First-principles data

With RPBE on rescaled r2SCAN geometries, we obtain for an interstitial phosphorus atom in TaC (tantalum carbide) (Fm-3m, no. 225) (most stable site, P takes a site of C and pushes that atom out, P next to 1 C, host C displaced off the lattice sites, P taken from PH3 with release of H2) (remark: not checked against measurements; the small cell strains the interstitial, raising its energy) a solution energy without ZPE correction of 7.04 eV and a solution energy E<sub>sol</sub> with r²SCAN ZPE of 6.89 eV. Calculations on the fourth transition state in the aqueous cleavage of the Ti-N bond of TiF3-NHTi(OH)3 (a cluster model of the oxidised surface of a nitride of Ti) by HO2⁻ (keeping its O-O bond) (3 further explicit waters, etchant at 1 mol/L, a path on which the metal first binds the new group; at this point: Ti-N breaks) with B3LYP-D4/C-PCM yield an interatomic distance r(Ti-N) for the bond to the departing group of 3.152 Å and an imaginary frequency (absolute value) of 55 cm-1. Calculations on rhenium replacing cerium in fluorite CeO<sub>2</sub> with r²SCAN (remark: the spin is unsure; this charge state isn't settled) yield a Re site-projected magnetic moment inside the PAW augmentation sphere, defect charge +2 of 0.61 Bohr magnetons and a Re site-projected magnetic moment inside the PAW augmentation sphere, defect charge +1 of 1.22 Bohr magnetons. Calculations on the etch step (*Ge)(*GeH)(*Si)Si(OH) + H2O(g) + H2O(g) → (*Ge)(*Si)Si(OH)2 + *GeH2 + H2O(g) (H2O breaking the Si-Ge dimer bond, with a second H2O as the proton's relay) on hydrogen-passivated Si<sub>0.5</sub>Ge<sub>0.5</sub>(100)-2×1 surface with a single H bonded to every dimer atom (at the Si that starts bonded to O at 1.66, Si at 2.36, Ge at 2.40 and Ge at 2.46 Å, whose 2.46 Å bond breaks, 1.22 nm² cell) with r2SCAN+rVV10 (remark: its k-points omit Γ, so the gap may be too wide; one random arrangement of the alloy) yield a vacuum-referenced highest occupied eigenvalue of the slab prior to the step of -4.92 eV, a lowest unoccupied level of the slab relative to the vacuum level before reaction of -3.29 eV, a vacuum-aligned highest occupied level of the product slab, free of gaseous products of -4.97 eV and a lowest unoccupied energy level of the slab relative to vacuum after the reaction step and removal of any gaseous product of -3.26 eV. Calculations on osmium replacing carbon in TiC (titanium carbide) (Fm-3m, no. 225) with PBEsol on r2SCAN geometries (remark: not checked against measurements) yield an Os impurity formation energy, referenced to bulk Os and diamond of 7.01 eV. Calculations on the band of the antisymmetric deformation of CH3 bonded to C (mixed with the umbrella of CH3 bonded to C; the lower in wavenumber of 2 such; one mode per cell) at the reacting site before the step Et* + H* → C2H6 (earlier: C2H6 dissociates at a bond to H) on bare rhodium (111) substrate (1.0 nm² cell) with r2SCAN+rVV10 (remark: such values missed their lab check in r2SCAN+rVV10) yield a harmonic wavenumber of 1377 cm-1. Calculations on a Zn atom (neighbours O at 1.90, 1.97 and 1.98 Å; H at 1.72 Å; nearest metal Ga at 3.01 Å; 1.72 Å from the defect) at an O vacancy holding two H (charge 0; as two H on metals; the missing O was bonded to 1 In, 1 Ga and 1 Zn; nearest metals Ga at 1.7 Å, Zn at 2.0 Å, In at 2.6 Å, Zn at 3.0 Å and In at 3.6 Å) in underdense amorphous InGaZnO<sub>4</sub> of density 5.24 g/cm³ with HSE06 on r2SCAN geometries (remark: such values missed their lab check; a learned potential made the glass; includes a lasting rearrangement of the glass) yield a C_Q(⁶⁷Zn) of -15.7 MHz and a quadrupole asymmetry parameter η of 0.44. With r2SCAN on HSE06 geometries, we obtain for the tin-carbon pair (Sn<sub>Hf</sub>–C<sub>O</sub>) in monoclinic HfO<sub>2</sub> (P2<sub>1</sub>/c, no. 14) (charge +1, spin 1/2, on the O site with 3 Hf at a mean 2.08 Å, about C1 symmetry, nucleus: C with 1 O at 1.41 Å, 1 Sn at 2.14 Å and 2 Hf at 2.31 to 2.33 Å, part of the defect and with the most spin) (remark: this charge is never the stable one; in a test radical the isotropic part was over 25% off the all-electron value) an isotropic HFCC for ¹³C of 158 MHz and an axial component b of the carbon-13 hyperfine tensor (A∥ = a + 2b) of 66.0 MHz. With r2SCAN on r2SCAN+rVV10 geometries, we obtain for the reaction Si-CH3 + H2S → Si-SH + CH4 of one molecule with one Si-CH3 bond in non-crystalline SiC hydrogenated to 42 at.% H (cell formula Si<sub>40</sub>C<sub>44</sub>H<sub>60</sub>) (mean over 3 typical bonds) (remark: barely checked against measurements; the glass is a bond-switching model; probably about 0.2 eV too low, to judge by coupled cluster on molecules) a TS energy (relative to the isolated molecule and bare glass) of 2.78 eV and an energy barrier relative to the most stable pre-reaction complex at the bond of 1.99 eV. With LAK on r2SCAN geometries, we obtain for an O atom (bonded to 2 In and 2 Zn; 2.94 Å from the defect) at an O vacancy holding two H (charge 0; as two H on metals; the missing O was bonded to 2 In and 2 Zn; nearest metals Zn at 1.8 Å, In at 2.2 Å, In at 2.4 Å, Zn at 2.6 Å and Ga at 3.3 Å) in amorphous In-Ga-Zn oxide (In:Ga:Zn = 1:1:2) (remark: such values missed their lab check; a learned potential made the glass) an oxygen-17 quadrupolar coupling C_Q of 2.60 MHz. Calculations on the decomposition of chemisorbed or physisorbed CH<sub>3</sub>N(CH<sub>3</sub>)CHCH to surface-bound CH<sub>3</sub>N(CH<sub>2</sub>)CHCH and H on Co/Si-terminated CoSi<sub>2</sub>(110) with rev-vdW-DF2 (remark: not checked against measurements) yield a ΔE<sub>rxn</sub> (species adsorbed separately) of 0.16 eV. With r²SCAN, we obtain for V_O defect in amorphous In-Ga-Sn oxide, In/Ga/Sn = 1/1/1 (mean over sites) (remark: a learned potential made the glass; not checked against measurements) a lowest single-hop migration barrier of the vacancy in charge state +2 of 0.76 eV. Calculations on an O atom (bonded to 2 Ga and 2 Zn at 1.89 to 2.05 Å) in amorphous Ga-Zn-O with Ga:Zn = 2:1 (defect-free, quenched sample 8) with LAK on r2SCAN geometries (remark: such values missed their lab check; a learned potential made the glass) yield an oxygen-17 quadrupolar coupling C_Q of -2.65 MHz. Calculations on an O atom (bonded to 2 In and 1 Ga; 3.94 Å from the defect) at an O vacancy holding two H (charge 0; as two H on metals; the missing O was bonded to 3 In and 1 Ga; nearest metals In at 2.1 Å, Ga at 2.2 Å, In at 2.4 Å, In at 2.4 Å and Ga at 3.7 Å) in a-In–Ga–Zn–O with cation ratio In:Ga:Zn = 3:2:1 with r²SCAN (remark: such values missed their lab check; a learned potential made the glass) yield an oxygen-17 quadrupolar coupling C_Q of 4.35 MHz and a quadrupole asymmetry parameter η of 0.30. Calculations on an O atom (neighbours Zn at 1.94 Å (which has 4 O), In at 2.05 Å (4 O), In at 2.10 Å (5 O); 3.28 Å from the defect) at an O vacancy holding one H (charge +1; as H on metal; the missing O was bonded to 1 In and 2 Zn; nearest metals Zn at 1.9 Å, In at 1.9 Å, Zn at 2.4 Å, In at 3.4 Å and In at 3.5 Å) in amorphous In-Zn oxide (In:Zn = 2:1) with r²SCAN (remark: not checked against measurements; a learned potential made the glass; without the cell's charged background, about 0.2 eV higher per unit of positive charge; with the core hole its sign may differ) yield an initial-state O 1s core-level shift (CLS) from the mean O binding energy in the defect-free film of -0.08 eV and an initial-state O 1s core-level binding energy shift relative to the same atom in the defect-free structure of -0.22 eV. With ωB97M-V/SMD//B3LYP-D4, we obtain for the aqueous oxidation of the Si-Si bond of SiF-Si across the dimer of a nine-atom cage cut from Si(100) and capped with H (a cluster model of silicon) by HO2⁻ (3 further explicit waters, etchant at 1 mol/L, multistep oxidation) (remark: this method missed its lab check) a ΔG(INT) vs. separated reactants (adduct, 25 °C) of -19.8 kJ/mol and a Gibbs energy at 25 °C of the second activated complex (formation of Si–O, scission of Si–Si and O–O, transfer of hydrogen) taking the separated reactants as zero of -0.7 kJ/mol. With PBEsol on r2SCAN+rVV10 geometries, we obtain for a free-standing (111) slab of polar orthorhombic (Pca21) Hf<sub>0.5</sub>Zr<sub>0.5</sub>O<sub>2</sub> with 6 cation layers (polar axis c, Hf and Zr in alternate planes, with 1 × (OH⁻ added on the positive face and H⁺ added on the negative face), doped with 2 La for Hf and 1 O vacancy per 45 Å² cell, dopants in the outermost cation layer at the polarization's positive face) (remark: the same calculation in r2SCAN+rVV10 missed its lab check; the doped film is only metastable with the dopants in the middle) a segregation energy E<sub>seg</sub> relative to the centre of the film (negative if favourable) of -1.263 eV per La. Calculations on the etch reaction PdCl2(s) + 2 THF(g) → PdCl2(THF)2(g) of bulk PdCl2 (Pnnm) with r2SCAN+rVV10 yield an energy of the overall reaction per atom removed of 0.36 eV. With transition-state theory on PBEsol with r2SCAN+rVV10's prefactor, we obtain for the isolated Ru adatom on Au(111) at an A step (square microfacet) (remark: the same calculation in r2SCAN+rVV10 missed its lab check on barriers; the adatom is metastable, as it's lower once it enters or rearranges the surface; only a scale, as the barrier is under 3 kT) a per-path rate constant for adatom hopping on the terrace at 400 °C of 1.6e+11 s⁻¹. Calculations on interstitial N in HfZrO4 (Pc) (net spin 1 μB at charge +2 and 0 μB at charge +1, in a metastable form at charge +1) with r2SCAN + one-dimensional multiphonon theory with HSE06 coupling (remark: the host also self-traps holes; from an extrapolated curve; such values missed their lab check badly, and real capture can be far faster) yield a hole trapping cross-section at 300 K, direct multiphonon mechanism, trap charge +1 before capture of 8.3e-17 cm². Calculations on a single Ru adatom at a B step (with a triangular microfacet) of Re(0001) with transition-state theory on r2SCAN+rVV10 (remark: this method missed its lab check on barriers) yield a Γ<sub>hop</sub> per path for step descent at 25 °C of 1.9 s⁻¹, a Γ<sub>hop</sub> per path for step descent at 100 °C of 540 s⁻¹, a Γ<sub>hop</sub> per path for step descent at 250 °C of 350000 s⁻¹ and a Γ<sub>hop</sub> per path for step descent at 400 °C of 1.3e+07 s⁻¹. Calculations on the gas-phase channel e⁻ + WOCl<sub>4</sub>·C5H5N → WOCl<sub>4</sub>⁺ + C5H5N + 2 e⁻ (py: pyridine) with B2GP-PLYP-D3(BJ)//ωB97X-D3(BJ) (remark: not checked against measurements) yield a 0 K thermochemical threshold energy of 11.49 eV. Calculations on an ordered monolayer of the carboxylic acid C9H18O2 (R-COOH → RCOO* + H*, R = octyl, H* on a surface anion) on bare (101)-oriented anatase TiO<sub>2</sub> substrate (5.17 molecules per nm², 2 per cell) with rev-vdW-DF2 (remark: this kind of calculation missed its lab check; such tilts were far too large) yield an average angle between the molecular tails and the surface normal of 28.5 degrees. Calculations on NH2 adsorbed on bare InAs(110) (coverage 0.64 per nm², intact) with r2SCAN+rVV10 yield a shortest N(adsorbate)-In(surface) bond length of 2.28 Å and a maximum adsorption-induced N–H bond length change of -0.007 Å. Calculations on Se on Si's site near the interface of pseudomorphic Si0.75Ge0.25 on Si(001) (2.1 Å into the Si0.75Ge0.25 from interface 1, at a site bonded to 4 Si) with r²SCAN (remark: one site in one model; the same calculation in HSE06 missed its lab check) yield a spacing of the (q/q−1) and (q+1/q) charge transition levels, U_eff = ε(q/q−1) − ε(q+1/q), at q = +1 of 0.34 eV. With optB88-vdW//rev-vdW-DF2, we obtain for the bond scission of adsorbed SiHBr<sub>2</sub> that gives SiHBr* and Br* on tungsten (110) (remark: not checked against measurements) a ΔE<sub>rxn</sub> (species adsorbed separately) of -1.02 eV. With transition-state theory on rev-vdW-DF2//r2SCAN+rVV10, we obtain for the reaction O-H* + O-Zr(OH)3* → (O)2Zr(OH)2* + H2O (condensation; following O-H* + ZrCl4 → O-ZrCl3* + HCl and then O-ZrCl3* + H2O → O-ZrCl2(OH)* + HCl and then O-ZrCl2(OH)* + H2O → O-ZrCl(OH)2* + HCl and then O-ZrCl(OH)2* + H2O → O-Zr(OH)3* + HCl; the grafted Zr is bonded to one O and one OH of the surface) on amorphous SiO2 with 4.1 OH per nm² (1.45 nm² cell) (remark: not checked against measurements; may be largely strain; one patch of a glass that a learned potential made; the products lie above the transition state) a common logarithm of the barrier-crossing rate coefficient in s⁻¹ at 100 °C of 7.9, a common logarithm of the barrier-crossing rate coefficient in s⁻¹ at 200 °C of 8.9, a common logarithm of the barrier-crossing rate coefficient in s⁻¹ at 300 °C of 9.5 and a common logarithm of the barrier-crossing rate coefficient in s⁻¹ at 400 °C of 9.9. Calculations on Rh on Zn's site in wurtzite ZnO (P63mc) (charge +1, spin 1, about C3v symmetry, nucleus: Zn with 4 O at 1.94 to 2.01 Å, 2.99 Å from the atom with the most spin, mean of 3 alike) with PBEsol on HSE06 geometries yield an eQV_zz/h (⁶⁷Zn) of 20.2 MHz and a net spin within the atom's Voronoi cell of 0.001 electrons. With r²SCAN, we obtain for an interstitial iodine atom in IrSi (iridium silicide) (Pnma, no. 62) (most stable site, I takes a site of Si and pushes that atom out, I next to 6 Ir and 3 Si, host Si displaced off the lattice sites) a q<sub>Bader</sub>(I) of 0.30 e and a V<sub>Bader</sub>(I) of 18.7 Å^3. With r2SCAN+rVV10, we obtain for Pca2₁ HfO<sub>2</sub> with Sr on 6.25% and Ta on 12.5% of the cation sites (stress-free, one quasi-random Hf26Ta4Sr2O64 cell, uniform polarization reversal with the polar and spacer layers swapping roles) (remark: not checked against measurements) a ΔE<sub>sw</sub> (switching barrier) of 52.1 meV per formula unit, a relative energy of the reversed state (initial state = 0, dopants not redistributed) of 4.2 meV per formula unit and a ferroelectric polarization P<sub>s</sub> along c, half of the total reversal 2P_s of 50.6 μC/cm². With LAK with a full core hole on r2SCAN geometries, we obtain for an O atom (neighbours Ga at 1.90 Å (which has 4 O), Ga at 1.93 Å (4 O), Ga at 2.12 Å (5 O), In at 2.20 Å (6 O)) in amorphous In-Ga-O with In:Ga = 1:5 (defect-free, quenched sample 7, 1 eV broadening, energy scale calibrated to ZnO's measured peak) (remark: not checked against measurements; a learned potential made the glass) an O K-edge XAS peak cross-section (1st of 2 peaks) of 1.43 Mb and an O K-edge absorption cross section at the 2nd of 2 peaks of 0.89 Mb. Calculations on the reaction HF(g) → HF(surface, split or whole) on SrO-ended tetragonal SrTiO<sub>3</sub>(001) after HF adsorption at 9.9 per nm² on the bare surface (1.21 nm² cell) with RPBE//r2SCAN+rVV10 (remark: not checked against measurements; a rebuilt layer, which a real surface needn't reach) yield a mean differential reaction energy over the range from zero to this coverage of -1.39 eV and a mean energy of reaction for raising the coverage from 7.4 per nm² to this value of -1.03 eV.